tetragonal HfZrN2O (I4mm, No. 107), pressurized to 12 GPa; HSE06; calculated energy gap 2.95 eV
Sr2Co3Ge (R-3m); MACE-MPA-0 (machine-learned potential); elastic tensor component C44 23.62 GPa; Poisson's ratio from the Hill-averaged bulk and shear moduli 0.328; longitudinal wave velocity of the polycrystalline aggregate 4.137 km/s; polycrystalline transverse sound velocity 2.093 km/s; θD from elastic constants 266.4 K
tetragonal Ta-Ir-Ga compound TaIrGa5 (P4/mmm, No. 123), keeping the ZrIrGa5 lattice; BEEF-vdW; near-Fermi-level density of states (DOS, window half-width ≈ 0.2 eV) 0.453 states/eV per atom
trigonal indium aluminum nitride InAl5N6 (P31m, No. 157), keeping the GaAl5N6 lattice; HSE06; calculated energy gap 4.77 eV
orthorhombic TaSiC2 (Pmn21, No. 31); HSE06 (remark: doubtful: it includes the strain energy of another functional's geometry); formation enthalpy 0.04 eV atom⁻¹
CsCl-type strontium telluride (Pm-3m, No. 221); vdW-DF3-opt2 (remark: without LO-TO splitting); top zone-centre optical mode 80 cm-1
monoclinic barium lead selenide BaPbSe3 (C2/m, No. 12); PBEsol; volume 32.1 Å^3/atom
Fe3NiB2 (Fmm2); HSE06; net magnetic moment μ 1.38 Bohr magnetons per atom
Mo6ZnSi (Pm-3); HSE06; lowest zone-centre optic mode frequency (negative when imaginary) 161.7 cm-1
trigonal IrSF (P3m1, No. 156); DD-PBE0; calculated direct band gap 2.974 eV
tetragonal silver lanthanum molybdate (LaAgMo2O8) (I-4, No. 82), pressurized to 20 GPa; r2SCAN; lowest zone-centre optic mode frequency (negative when imaginary) 74.16 cm-1; ε∞ (isotropic average) 5.589; n∞ (orientational average) 2.364; birefringence (ne − no) -0.075
ZnSb2Te (R3m); r²SCAN0; calculated direct band gap 0.973 eV
trigonal Al6As5Sb (P3m1, No. 156), -1.5% (0001) biaxial strain; PBEsol; lowest zone-centre optic mode frequency (negative when imaginary) 37.81 cm-1; Tr(κL)/3 at room temperature 29.14 W/m-K; κL perpendicular to c at room temperature 33.69 W/m-K; isotropic average of the lattice thermal conductivity tensor at room temperature in the absence of isotopic disorder 29.29 W/m-K
trigonal ordered Hf0.2Zr0.8Se2 (P-3m1, No. 164); r²SCAN+rVV10; volume 25.5 Å^3/atom
rhombohedral ordered W0.5Mo0.5O3 (R3m, No. 160), pressurized to 8 GPa; HSE06; volume 13.3 Å^3/atom
orthorhombic TaO2At (Cmcm, No. 63); r²SCAN+D3(BJ); average electron effective mass 0.48 m₀